Computed values

crystal  symmetry  system  theory  remark  transition level (−/+) above E_v [eV]  transition level (−/+) below E_c [eV]
SrThBr6  Pmma, #51  H_i  DD-RSH-CAM  -  2.92  1.91
Al5C3N  P63/mmc, #194  C_Al, 4f site at (1/3, 2/3, 0.05)  r²SCAN with HSE06 band edges  further charges may be stable  1.86  0.46